Simulation summary

crystal & space group & theory & result \\
\hline
Ni12IrGe3 & P4/mmm & r2SCAN with spin–orbit coupling & mL(Ir) with spins along the c direction 0.133 μB; m_orb(Ir) for M ∥ a 0.205 μB \\
HfMnSi & Pnma & r2SCAN with spin–orbit coupling & mL(Hf) with spins along the c direction -0.015 μB; mL(Mn) with spins along the c direction 0.013 μB; m_orb(Mn) for M ∥ a 0.018 μB \\
MnFePt6 & P4/mmm & r2SCAN with spin–orbit coupling & mL(Mn) with spins along the c direction 0.022 μB; mL(Fe) with spins along the c direction 0.069 μB; m_orb(Mn) for M ∥ a 0.027 μB; m_orb(Fe) for M ∥ a 0.061 μB \\
MnFeB & P-1 & r2SCAN with spin–orbit coupling & mL(Mn) with the spin axis along [0.08 0.63 1] 0.015 μB; mL(Fe) with the spin axis along [0.08 0.63 1] 0.045 μB; mL(Mn) with the spin axis along [−0.08 1 −0.48] 0.012 μB; mL(Fe) with the spin axis along [−0.08 1 −0.48] 0.037 μB \\
Ca2LuRuO6 & P21/c & r2SCAN with spin–orbit coupling & mL(Ru) with the spin axis along [1 0 0.45] -0.020 μB; orbital moment μL of Ru with magnetisation parallel to [2 0 −3] -0.020 μB \\
Ti2Pd5Cu & I4/mmm & r2SCAN with spin–orbit coupling & m_orb(Ti) for M ∥ a -0.003 μB \\
TaMnFe2C & P4/mmm & r2SCAN with spin–orbit coupling & mL(Ta) with spins along the c direction -0.004 μB; mL(Mn) with spins along the c direction 0.020 μB; m_orb(Mn) for M ∥ a 0.001 μB \\
Ti4VZn & C2/m & r2SCAN with spin–orbit coupling & mL(V) with the spin axis along [0.05 −0.42 1] -0.022 μB; mL(V) with the spin axis along [1 −0.05 0.35] -0.021 μB \\